First-principles data

Ca2BiInS5 (Cmc21), at 6 GPa by r²SCAN → a-axis length 3.873 angstrom, unit-cell edge length b 16.73 angstrom, length of lattice vector c 11.94 angstrom, density 4.848 g/cm3, mean distance to the closest neighbouring atom 2.606 angstrom